1. Mn2PtPd2Co4 (C2/m, No. 12): r2SCAN meta-GGA (remark: doubtful: it includes the strain energy of another functional's geometry) ΔEf -0.10 eV per atom
2. La2RhAs2 (P63/mmc): HSE06 hybrid DFT (remark: doubtful: it includes the strain energy of another functional's geometry) ΔEf -1.50 eV per atom
3. Sn3Au2Pd (R-3c, No. 167): r2SCAN+SOC (remark: doubtful: it includes the strain energy of another functional's geometry) ΔEf -0.27 eV per atom
4. Pb7S5SeTe (Imm2, No. 44): BLYP (remark: doubtful: it includes the strain energy of another functional's geometry) ΔEf -0.54 eV per atom
5. K2CrOF5 (Cmcm): r2SCAN meta-GGA ΔEf -2.80 eV per atom
6. ordered Ba0.125Sr0.125Ca0.75Se (Imm2, No. 44): DFT (PBEsol) ΔEf -2.01 eV per atom
7. Ba3CaSn2Sb4 (C2): HSE06 hybrid DFT (remark: doubtful: it includes the strain energy of another functional's geometry) ΔEf -0.82 eV per atom
8. HgAg7Sc2Y2 (P1, No. 1): DFT (PBEsol) ΔEf -0.36 eV per atom
9. RuW2HfO8 (Cmm2, No. 35): r2SCAN meta-GGA ΔEf -2.26 eV per atom
10. SnAsTe3 (R3m): DFT-LDA (remark: doubtful: it includes the strain energy of another functional's geometry) ΔEf -0.08 eV per atom
11. Cu3Pt4 (I4/mmm, No. 139): r2SCAN meta-GGA ΔEf -0.10 eV per atom
12. TaHfSi (P4/mbm, No. 127): DFT (PBEsol) ΔEf -0.70 eV per atom
13. InSnAuSe3 (Cmcm, No. 63): PET-OMat-S (machine-learned potential) ΔEf -0.37 eV per atom
14. ordered ZrSe0.5Te1.5 (P-3m1, No. 164), sheet, layer number N = 1: HSE06+D3(BJ) (remark: doubtful: it includes the strain energy of another functional's geometry) ΔEf -0.96 eV per atom
15. AgGaP2SeS5 (P1): rev-vdW-DF2 ΔEf -0.36 eV per atom
16. ordered Mg1.5Zn1.5Se2O (R32, No. 155): PBEsol+D3 ΔEf -0.92 eV per atom
17. ordered CoGa0.8Al0.2 (P4/mmm, No. 123): r2SCAN meta-GGA ΔEf -0.25 eV per atom
18. Ag8Al (I4/mmm): MACE-MPA-0 (machine-learned potential) ΔEf -0.03 eV per atom
19. Mg4Au5Cu (P4/mmm): DFT (PBEsol) ΔEf -0.49 eV per atom
20. GaCuBe2S4 (I-42m, No. 121): DFT (PBEsol) ΔEf -0.83 eV per atom
21. W2Mo3S5Se5 (Cm), sheet, 1 layer: rVV10 ΔEf -0.66 eV per atom
22. Pd3Nb (P6_3/mmc, No. 194): r2SCAN meta-GGA ΔEf -0.42 eV per atom
23. Zn4AuPd3Sr4 (Pm, No. 6): PET-OMat-S (machine-learned potential) ΔEf -0.56 eV per atom
24. ordered Zn0.125Hg0.875Se0.5Te0.5 (P3m1, No. 156): MS1 (remark: doubtful: it includes the strain energy of another functional's geometry) ΔEf -0.24 eV per atom
25. ZrSiO4 (Pmn2_1, No. 31): WC (remark: doubtful: it includes the strain energy of another functional's geometry) ΔEf -2.82 eV per atom; vs measured: ZrSiO4 (zircon, I41/amd): formation enthalpy = -2023.8 kJ/mol, or -3.4959 eV/atom (298 K)
26. Ga2YLa (P4/mmm, No. 123): optPBE-vdW (remark: doubtful: it includes the strain energy of another functional's geometry) ΔEf -0.61 eV per atom
27. In2CaBa2Sb4 (C2/m, No. 12): rev-vdW-DF2 (remark: doubtful: it includes the strain energy of another functional's geometry) ΔEf -0.74 eV per atom
28. ordered HfTaTe0.25Se0.75 (I4mm, No. 107): HSE06+D3(BJ) ΔEf -0.83 eV per atom
29. ZrMgLi2Se4 (P2/m, No. 10): DFT (PBEsol) ΔEf -1.31 eV per atom
30. GaPtZrLi (F-43m, No. 216): r2SCAN+rVV10 ΔEf -0.92 eV per atom
31. Au3AgSb (C2/c, No. 15): optB86b-vdW (remark: doubtful: it includes the strain energy of another functional's geometry) ΔEf 0.03 eV per atom
32. Al2S2Se (C2/m, No. 12), sheet, layer number N = 1: rVV10 ΔEf -0.95 eV per atom